Computed values

DFT (r2SCAN) gives Sr₂Rh₃Pt (R3̄m) a V_zz at the Rh nucleus of -3.78 ×10²¹ V/m² and an asymmetry parameter η of the Rh EFG tensor of 0.22.

DFT (r2SCAN) gives Cs2OsO2F4 (I4/mmm) a V_zz at the Cs nucleus of -0.21 ×10²¹ V/m², a Cs quadrupolar coupling magnitude of 0.017 MHz, a V_zz at the Os nucleus of -47.0 ×10²¹ V/m² and an asymmetry parameter η of the Os EFG tensor of 0.00.

r²SCAN+rVV10 gives RbHgPdCl₅ (C2/c) a V_zz at the Hg nucleus of -26.7 ×10²¹ V/m² and an asymmetry parameter η of the Hg EFG tensor of 0.75.

r²SCAN+rVV10 gives HgPSe2S (P-1) a V_zz at the Hg nucleus of -45.5 ×10²¹ V/m², an asymmetry parameter η of the Hg EFG tensor of 0.25, a Hg quadrupolar coupling magnitude of 426 MHz and a highest Hg NQR frequency of 215 MHz.

DFT (r2SCAN) predicts that La₂PtGe₆ (C2/m) has a V_zz at the Pt nucleus of -9.09 ×10²¹ V/m² and an asymmetry parameter η of the Pt EFG tensor of 0.29.

DFT (r2SCAN) predicts that Ir₂Cu₃ (R3̄m) has a V_zz at the Ir nucleus of 9.33 ×10²¹ V/m², an asymmetry parameter η of the Ir EFG tensor of 0.00, an Ir quadrupolar coupling magnitude of 184 MHz and a highest Ir NQR frequency of 92.0 MHz.

DFT (r2SCAN) gives La4CoPt (C2/c) a V_zz at the Pt nucleus of -7.40 ×10²¹ V/m² and an asymmetry parameter η of the Pt EFG tensor of 0.37.

DFT (r2SCAN) predicts that Na₃Sc₂IrO₆ (C2/m) has a V_zz at the Ir nucleus of -5.96 ×10²¹ V/m² and an asymmetry parameter η of the Ir EFG tensor of 0.04.

DFT (r2SCAN) gives ordered Mg₁.₅Hg₁.₅Pd (P6̄2m) a V_zz at the Hg nucleus of 25.7 ×10²¹ V/m², an asymmetry parameter η of the Hg EFG tensor of 0.33, a Hg quadrupolar coupling magnitude of 240 MHz and a highest Hg NQR frequency of 122 MHz.

DFT (r2SCAN) predicts that NpPd2Ge2 (I4/mmm) has a V_zz at the Pd nucleus of 1.48 ×10²¹ V/m², an asymmetry parameter η of the Pd EFG tensor of 0.16, a Pd quadrupolar coupling magnitude of 23.6 MHz, a highest Pd NQR frequency of 7.05 MHz, a V_zz at the Ge nucleus of 5.62 ×10²¹ V/m² and an asymmetry parameter η of the Ge EFG tensor of 0.03.

DFT (r2SCAN) predicts that LaEuPt₂ (Amm2) has a V_zz at the Eu nucleus of 1.12 ×10²¹ V/m² and an asymmetry parameter η of the Eu EFG tensor of 0.64.

DFT (r2SCAN) predicts that NaHgPO4 (Cmcm) has a V_zz at the Hg nucleus of -44.5 ×10²¹ V/m² and an asymmetry parameter η of the Hg EFG tensor of 0.46.

DFT (r2SCAN) gives K2HgCdF6 (P21/c) a V_zz at the Hg nucleus of -2.62 ×10²¹ V/m² and an asymmetry parameter η of the Hg EFG tensor of 0.60.

r²SCAN+rVV10 gives Ba₆ZnN₂ (C2/m) a V_zz at the Zn nucleus of -3.16 ×10²¹ V/m², an asymmetry parameter η of the Zn EFG tensor of 0.89, a Zn quadrupolar coupling magnitude of 9.32 MHz, a highest Zn NQR frequency of 2.51 MHz, a V_zz at the N nucleus of 1.26 ×10²¹ V/m² and an asymmetry parameter η of the N EFG tensor of 0.76.

DFT (r2SCAN) gives HfPdAu (I4mm) a V_zz at the Hf nucleus of -0.32 ×10²¹ V/m², a Hf quadrupolar coupling magnitude of 25.8 MHz and a highest Hf NQR frequency of 5.53 MHz.

DFT (r2SCAN) gives Y₄Pd (I4̄2d) a V_zz at the Y nucleus of -4.78 ×10²¹ V/m² and an asymmetry parameter η of the Y EFG tensor of 0.83.